{"compound": "Be2SiGePSbAs2", "space_group": "P1", "method": "r2SCAN meta-GGA", "remark": "doubtful: the gap is so narrow that the bands may be inverted", "effective mass of electrons [m0]": 0.14}